DFT results

211 MAX phase Ta$_2$AlC; r²SCAN; mean linear thermal expansion at 300 K: 6.0 ppm/K; mean linear thermal expansion from 300 to 1000 K: 7.0 ppm/K; fully quasi harmonic thermal expansion at 300 K: 6.2 ppm/K; electrons part of thermal expansion: 0.1 ppm/K; mean Gruneisen parameter at 300 K: 1.55; thermal pressure at 300 K: 3.7 MPa/K; vs observed: linear thermal expansion coefficient = 8.3 10⁻⁶/K (average over a and c axes, high-temperature diffraction)
double perovskite Ca$_2$AlNbO$_6$; r²SCAN; mean linear thermal expansion at 300 K: 8.4 ppm/K; mean linear thermal expansion from 300 to 1000 K: 10.0 ppm/K; fully quasi harmonic thermal expansion at 300 K: 8.7 ppm/K; mean Gruneisen parameter at 300 K: 1.64; thermal pressure at 300 K: 4.6 MPa/K; zero point swelling: 0.81 % of volume
triclinic MgGe$_2$O$_5$ [P$\bar{1}$, triclinic]; r²SCAN; mean linear thermal expansion at 300 K: 7.9 ppm/K; mean linear thermal expansion from 300 to 1000 K: 9.7 ppm/K; fully quasi harmonic thermal expansion at 300 K: 8.4 ppm/K; mean Gruneisen parameter at 300 K: 1.14; thermal pressure at 300 K: 3.3 MPa/K; zero point swelling: 0.88 % of volume
hexagonal VGe$_2$ [P6$_2$22, hexagonal]; r²SCAN; mean linear thermal expansion at 300 K: 12.1 ppm/K; mean linear thermal expansion from 300 to 1000 K: 12.7 ppm/K; fully quasi harmonic thermal expansion at 300 K: 13.0 ppm/K; electrons part of thermal expansion: -0.1 ppm/K; mean Gruneisen parameter at 300 K: 1.87; thermal pressure at 300 K: 5.0 MPa/K
LiBC [P63/mmc]; r²SCAN; mean linear thermal expansion at 300 K: 9.4 ppm/K; fully quasi harmonic thermal expansion at 300 K: 9.8 ppm/K; mean Gruneisen parameter at 300 K: 1.22; thermal pressure at 300 K: 3.5 MPa/K; zero point swelling: 1.59 % of volume; volume at 300 K: 7.74 Å³/atom
FeB-type HfSi; r²SCAN; mean linear thermal expansion at 300 K: 7.4 ppm/K; mean linear thermal expansion from 300 to 1000 K: 8.1 ppm/K; fully quasi harmonic thermal expansion at 300 K: 7.7 ppm/K; mean Gruneisen parameter at 300 K: 1.61; thermal pressure at 300 K: 3.5 MPa/K; zero point swelling: 0.42 % of volume
tetragonal Fe$_5$SiB$_2$ [I4/mcm, tetragonal]; r²SCAN; mean linear thermal expansion at 300 K: 7.9 ppm/K; mean linear thermal expansion from 300 to 1000 K: 9.0 ppm/K; fully quasi harmonic thermal expansion at 300 K: 8.2 ppm/K; electrons part of thermal expansion: -0.2 ppm/K; mean Gruneisen parameter at 300 K: 1.38; thermal pressure at 300 K: 4.7 MPa/K
orthorhombic Nb$_5$B$_6$ [Cmmm, orthorhombic]; r²SCAN; mean linear thermal expansion at 300 K: 5.2 ppm/K; mean linear thermal expansion from 300 to 1000 K: 6.6 ppm/K; fully quasi harmonic thermal expansion at 300 K: 5.4 ppm/K; mean Gruneisen parameter at 300 K: 1.56; thermal pressure at 300 K: 4.3 MPa/K; zero point swelling: 0.63 % of volume
Sc5Pd4Si6 [Immm]; r²SCAN; mean linear thermal expansion at 300 K: 10.3 ppm/K; mean linear thermal expansion from 300 to 1000 K: 11.1 ppm/K; fully quasi harmonic thermal expansion at 300 K: 10.8 ppm/K; mean Gruneisen parameter at 300 K: 1.75; thermal pressure at 300 K: 3.9 MPa/K; zero point swelling: 0.54 % of volume
monoclinic LaYO$_3$ [P2$_1$/m, monoclinic]; r²SCAN; mean linear thermal expansion at 300 K: 8.6 ppm/K; mean linear thermal expansion from 300 to 1000 K: 9.6 ppm/K; fully quasi harmonic thermal expansion at 300 K: 9.1 ppm/K; mean Gruneisen parameter at 300 K: 1.13; thermal pressure at 300 K: 2.1 MPa/K; zero point swelling: 0.57 % of volume; vs observed: LaYO3 (Pnma): linear thermal expansion coefficient = 11.1 10⁻⁶/K (doped with 10 mol% Sr, dry air, dilatometry)
chalcopyrite MgSiAs$_2$ [I$\bar{4}$2d, tetragonal]; r²SCAN; mean linear thermal expansion at 300 K: 5.0 ppm/K; mean linear thermal expansion from 300 to 1000 K: 5.8 ppm/K; fully quasi harmonic thermal expansion at 300 K: 5.1 ppm/K; mean Gruneisen parameter at 300 K: 0.61; thermal pressure at 300 K: 0.95 MPa/K; zero point swelling: 0.47 % of volume
rhombohedral Ca$_2$Zr$_7$O$_{16}$ [R$\bar{3}$, rhombohedral]; r²SCAN; mean linear thermal expansion at 300 K: 8.1 ppm/K; mean linear thermal expansion from 300 to 1000 K: 9.4 ppm/K; fully quasi harmonic thermal expansion at 300 K: 8.4 ppm/K; mean Gruneisen parameter at 300 K: 1.71; thermal pressure at 300 K: 4.4 MPa/K; zero point swelling: 0.68 % of volume